Calculated properties

## Th₂CoC (space group Cmcm, #63)
r2SCAN results
modulus of rigidity: 49 GPa
Young's modulus E: 129 GPa

## CuZn₃InS₅ (space group P1, #1)
r2SCAN results
modulus of rigidity: 32 GPa
Young's modulus E: 84 GPa

## Ca₂AuIn₈ (space group P4/mmm, #123)
r2SCAN results
modulus of rigidity: 20 GPa
Young's modulus E: 52 GPa

## trirutile Al₂TeO₆
r2SCAN results
modulus of rigidity: 147 GPa
Young's modulus E: 363 GPa

## half-Heusler TaFeSb
r2SCAN results
modulus of rigidity: 99 GPa
Young's modulus E: 253 GPa

## Cu₂ZnSnTe₃Se (space group Cm, #8)
r2SCAN+rVV10 results
modulus of rigidity: 25 GPa
Young's modulus E: 64 GPa

## CrSi2-type NbGe₂
r2SCAN results
modulus of rigidity: 117 GPa
Young's modulus E: 280 GPa

## ordered ZnGeAs₀.₅P₁.₅ (space group C2, #5)
r2SCAN+rVV10 results
modulus of rigidity: 52 GPa
Young's modulus E: 130 GPa

## YMnIr (space group Imma, #74)
r2SCAN results
modulus of rigidity: 57 GPa
Young's modulus E: 149 GPa

## Tb2Co2Tl (space group Cmmm)
r2SCAN results
modulus of rigidity: 37 GPa
Young's modulus E: 95 GPa

## Li₂SrSnO₄ (space group I-42m, #121)
r2SCAN+rVV10 results
modulus of rigidity: 40 GPa
Young's modulus E: 104 GPa

## NaBaSbS₃ (space group P2₁/c, #14)
r2SCAN results
modulus of rigidity: 17 GPa
Young's modulus E: 42 GPa

## Sr₄Cu₂O₇ (space group C2/m, #12)
r2SCAN+U results
modulus of rigidity: 35 GPa
Young's modulus E: 90 GPa

## SrCeO₃ (space group Pnma, #62)
r2SCAN results
modulus of rigidity: 54 GPa
Young's modulus E: 142 GPa

## Rb₂Sn₂O₃ (space group R-3m, #166)
r2SCAN+rVV10 results
modulus of rigidity: 24 GPa
Young's modulus E: 59 GPa

## Cu2CdSiTe2Se2 (space group Fmm2)
r2SCAN+rVV10 results
modulus of rigidity: 24 GPa
Young's modulus E: 64 GPa

## Ba₂Ir₃O₈ (space group R-3m, #166)
r2SCAN results
modulus of rigidity: 38 GPa
Young's modulus E: 103 GPa

## ScV₁₅O₂₄ (space group P1, #1)
r2SCAN+U results
modulus of rigidity: 92 GPa
Young's modulus E: 242 GPa

## Cu₂ZrSeS₂ (space group C2/m, #12)
r2SCAN results
modulus of rigidity: 22 GPa
Young's modulus E: 58 GPa

## YZnSn (space group P63/mmc)
r2SCAN+rVV10 results
modulus of rigidity: 51 GPa
Young's modulus E: 124 GPa

## zincospiroffite (Zn₂Te₃O₈)
r2SCAN results
modulus of rigidity: 21 GPa
Young's modulus E: 54 GPa

## Li₅Ni₃N₃ (space group P-62m, #189)
r2SCAN results
modulus of rigidity: 51 GPa
Young's modulus E: 127 GPa

## Ag₃ZnIn (space group P2₁3, #198)
PBEsol results
modulus of rigidity: 20 GPa
Young's modulus E: 57 GPa

## Nb₁₃In₃ (space group Amm2, #38)
r2SCAN results
modulus of rigidity: 42 GPa
Young's modulus E: 116 GPa

## ZnIn2TeSe3 (space group P2/m)
r2SCAN+rVV10 results
modulus of rigidity: 17 GPa
Young's modulus E: 43 GPa

## Sc₂Ge₃ (space group Immm, #71)
r2SCAN results
modulus of rigidity: 48 GPa
Young's modulus E: 123 GPa

## ordered CdTe₀.₅S₀.₅ (space group R3m, #160)
r2SCAN+rVV10 results
modulus of rigidity: 14 GPa
Young's modulus E: 39 GPa

## HgIn₂Se₃ (space group C2/m, #12)
r2SCAN+rVV10 results
modulus of rigidity: 8 GPa
Young's modulus E: 21 GPa

## Ba2NiTeO6 (space group Fm-3m)
r2SCAN+U results
modulus of rigidity: 77 GPa
Young's modulus E: 195 GPa

## Ba₂HfO₄ (space group I4/mmm, #139)
r2SCAN results
modulus of rigidity: 62 GPa
Young's modulus E: 159 GPa

## La₄Ti₃O₁₂ (space group R-3, #148)
r2SCAN results
modulus of rigidity: 78 GPa
Young's modulus E: 202 GPa

## Pt2InBi (space group P-6m2)
r2SCAN results
modulus of rigidity: 40 GPa
Young's modulus E: 108 GPa